Calculated properties

r²SCAN predicts that Mg3Rh5Si6 in Pmmn has a n(Rh 4d) per atom summed over filled states of 8.5, an occupied Rh 4d band center relative to the Fermi level of -3.48 eV, a n(Si 3p) per atom summed over filled states of 2.9 and an occupied Si 3p band center relative to the Fermi level of -4.35 eV.
r2SCAN+rVV10 predicts that SrNpBr6 in C2/m has a total magnetic moment per atom of 0.4 μ_B/atom.
GW (G₀W₀@r2SCAN) predicts that CaNi(CO3)2 in R-3 has a computed VBM–CBM gap of 5.8 eV.
r²SCAN predicts that Nb2Au in P4/nmm has a free-carrier plasma frequency of 4.53 eV, a root-mean-square Fermi velocity of 4.32 ×10⁵ m/s, a λ × ρ_0 of 11.4 ×10⁻¹⁶ Ω m², a smallest principal plasma frequency of 4.51 eV, a largest principal plasma frequency of 4.57 eV and a best-axis ρλ of 10.8 ×10⁻¹⁶ Ω m².
r2SCAN+rVV10 predicts that UHCl2 in P6_3/mmc has a n(Cl 3p) per atom summed over filled states of 5.3 and an occupied Cl 3p band centre relative to the VBM of -5.21 eV.
r²SCAN gives Hf2FePd9 in P4/mmm a total magnetic moment per atom of 0.0 μ_B/atom.
r²SCAN predicts that LaPt9In2 in R-3m has an optical absorption per unit volume of a small spherical particle in water between 400 and 700 nm of 13 μm²/μm³ and an optical absorption per unit volume of a small spherical particle in water between 700 and 1350 nm of 3.1 μm²/μm³.
r2SCAN+U shifted to the HSE06 gap gives Ni5ZrO4(BO3)2 in Pmc2_1 an absorption threshold for vertical transitions at α = 1 μm⁻¹ of 3.64 eV, a computed excess of the optical onset over the energy gap of 0.68 eV, an absorption threshold for vertical transitions at α = 10 μm⁻¹ of 4.17 eV, a linear absorption coefficient (direct transitions, 589 nm) of 0.00 per μm and an ideal solar conversion efficiency of a 0.5 micron thick PV cell without phonon-assisted absorption of 0.7 %.
r²SCAN predicts that Nb2NiAu in P4/mmm has a DOS at the Fermi level (SOC included) of 0.66 per eV per atom.
r2SCAN+rVV10 predicts that PaOTe in P4/nmm has an E_f of -2.5 eV atom⁻¹.
r2SCAN+U+rVV10 predicts that Cs2InVBr6 in Fm-3m has an E_f of -1.4 eV atom⁻¹.
r²SCAN predicts that Y5Ir2Bi in I4/mcm (remark: metallic, and in good metals electrons carry most of the heat) has a K/μ of 2.88, a longitudinal sound velocity of 3.28 km s⁻¹, a S-wave velocity V_S of 1.60 km s⁻¹, a Debye-averaged speed of sound of 1.79 km s⁻¹, a Debye temperature of 180 K and a κ_min of 0.41 W m-1 K-1.
r²SCAN gives Rb2CuRhF6 in Fm-3m an average Bader volume of Rb of 22.0 Å3, an average Bader volume of Cu of 10.1 Å3, an average Bader volume of Rh of 12.5 Å3 and an average Bader volume of F of 12.8 Å3.
r²SCAN gives Cd(SO2)2(AsF6)2 in Fdd2 an E_f of -2.0 eV atom⁻¹.
r2SCAN+rVV10 shifted to the HSE06 gap gives C10H12IN3O in P-1 an index of refraction at 24° to the a-axis for a wavelength of 589 nm of 1.63, a RI at 589 nm (45° from the c axis) of 1.96 and an index of refraction at 35° to the b-axis for a wavelength of 589 nm of 2.18.
r²SCAN predicts that Ba2Pd4CuSn3 in P-4m2 has a worst-axis resistivity scaling figure of merit ρ_0 × λ of 33.3 ×10⁻¹⁶ Ω m².
r²SCAN gives V6FeRh in Cmmm a total magnetic moment per atom of 0.1 μ_B/atom.
r²SCAN gives Y8P3NTe4 in R-3m a Re ε_r at 633 nm wavelength of 7.3 and an Im(ε) at 633 nm of 6.2.
r²SCAN predicts that La2Fe5C4 in Fmmm has an E_f of 0.0 eV atom⁻¹.
r²SCAN gives Fe2MnAl in P4/mmm an average Fe Bader charge of -0.39 e, an average Mn Bader charge of -0.30 e and an average Al Bader charge of 1.09 e.
r2SCAN shifted to the HSE06 gap predicts that BaSn2O3 in C2 has a computed excess of the optical onset over the energy gap of 0.22 eV, an absorption threshold for vertical transitions at α = 10 μm⁻¹ of 2.85 eV, a linear absorption coefficient (direct transitions, 589 nm) of 0.00 per μm and an ideal solar conversion efficiency of a 0.5 micron thick PV cell without phonon-assisted absorption of 8.5 %.
r2SCAN+rVV10 shifted to the HSE06 gap predicts that HgAuBr4 in C2/c has a computed excess of the optical onset over the energy gap of 0.17 eV, an absorption threshold for vertical transitions at α = 10 μm⁻¹ of 1.45 eV, a linear absorption coefficient (direct transitions, 589 nm) of 0.00 per μm and an ideal solar conversion efficiency of a 0.5 micron thick PV cell without phonon-assisted absorption of 14.9 %.
r²SCAN gives Pt2Cu3 in C2/m an Im ε_inter at ħω = 0.5 eV of 64, an Im ε_inter at ħω = 0.75 eV of 48, an Im ε_inter at ħω = 1 eV of 37, an Im ε_inter at ħω = 1.25 eV of 33, an Im ε_inter at ħω = 1.5 eV of 35 and an Im ε_inter at ħω = 2 eV of 21.
r²SCAN gives MgPt3B in C2 a shortest Pt–B bond length of 2.06 Å, a shortest Mg–B bond length of 2.62 Å and a shortest Mg–Pt bond length of 2.67 Å.